* Rh$_{3}$Co$_{5}$ intermetallic (I$\bar{4}$m2): SOGGA calculated band gap 0.00 eV
* Te (P212121), (010) surface, 12.7 Å film: HSE calculated band gap 0.71 eV; vs measured: bulk Te (trigonal): band gap = 0.33 eV (300 K, direct)
* Pt$_{3}$Se$_{4}$Te$_{2}$ (Cm): HISS+SOC calculated band gap 0.00 eV
* ruthenium palladium nickel germanide RuPd$_{2}$NiGe$_{2}$ (P4$_{2}$/nmc), (100) facet, 5.5 Å film: HSE calculated band gap 0.00 eV
* DyAgSn (P63mc), (10-10) surface, 4.1 Å film: r²SCAN calculated band gap 0.00 eV
* HfZr$_{4}$C$_{4}$N (I4/mmm), (110) facet, 9.3 Å film: HSEsol calculated band gap 0.00 eV
* FeNiZn$_{2}$ intermetallic (P4/mmm), (110) facet, 5.5 Å film: r²SCAN calculated band gap 0.00 eV
* orthorhombic IrSi, (010) facet, 6.5 Å film: vdW-DF3-opt1 calculated band gap 0.00 eV